Calculated properties

At the mBEEF level, InAlTe3 [P21/m] shows a calculated band-gap energy of 0.85 eV.
According to GW (G0W0@r2SCAN), Sr2NH [P-3m1] (lattice fixed to that of Ba2NH) has a calculated band-gap energy of 2.47 eV.
According to DFT (LDA), Sc3Pd2Au [P4/mmm] (lattice fixed to that of Sc3Pd2Ni) has a calculated band-gap energy of 0.00 eV.
According to DD-r2SCANH, Ga4Se3S [P63mc] (+1.2% equibiaxial strain in (0001)) has a calculated band-gap energy of 2.04 eV.
At the GLLB-SC level, Cs2SeCl4Br2 [I4/mmm] shows a calculated band-gap energy of 3.59 eV.
At the DFT-PBEsol level, Fe3Co4Ge [P4/mmm] (P = 8 GPa) shows a calculated band-gap energy of 0.00 eV.
At the rVV10 level, alpha-Bi2SeO5 [Aem2] ([001] axis strained uniaxially by +1.6%) shows a calculated band-gap energy of 2.62 eV.
At the DFT (LDA) level, CdY2ScN [P4/mmm] shows a calculated band-gap energy of 0.00 eV.
At the hybrid DFT (HSE06) level, Ta3Ti2CN4 [P-6m2] (lattice fixed to that of Ta3V2CN4) shows a calculated band-gap energy of 0.00 eV.
According to HLE16, Mg2Hg3Te5 [I-4m2] has a calculated band-gap energy of 0.90 eV.
According to DFT (r2SCAN), SrCaYAgSe4 [P2/m] (-0.8% biaxial strain in the (001) plane) has a calculated band-gap energy of 1.25 eV.
According to hybrid DFT (HSE06), Cd3Au3Ag2 [C2/m] has a calculated band-gap energy of 0.00 eV.
At the hybrid DFT (HSE06) level, δ-AuSn [P63/mmc] (+3% uniaxial strain along [1-100]) shows a calculated band-gap energy of 0.00 eV. Experiment gives unstrained AuSn (B8_1, P63/mmc) a band gap of 0 eV (a metal, no gap).
At the hybrid DFT (HSE06) level, Sc4TiN4 [I4/m] shows a calculated band-gap energy of 0.00 eV.
According to ωB97X, ZrPd2O6 [P-31m] (+1% uniaxial strain along [1-100]) (remark: doubtful: the k-points may have missed a band edge, or a crossing of bands) has a calculated band-gap energy of 7.68 eV.
According to ωB97X, Ba2SeF2 [I4/mmm] has a calculated band-gap energy of 8.32 eV.